DFT results

Crystal	System	Theory	Minimum bond length from adsorbed-species oxygen to surface molybdenum [Å]	d(O–C) in the adsorbate [Å]	d(C–H) in the adsorbate [Å]
HCOO adsorbed on CO-precovered Mo(110) with 7.1 CO per nm²	1.12 nm² of surface per periodic cell	rev-vdW-DF2	2.08	1.27	1.10